Computed values

With HSE, we obtain for the point defect $\mathrm{N_{O}}$ in YLaSbO$_{2}$ (space group I4mm) (site fraction 1/10) (remark: doubtful: it includes the strain energy of another functional's geometry) a ΔE$_{sub}$ of 4.6 eV.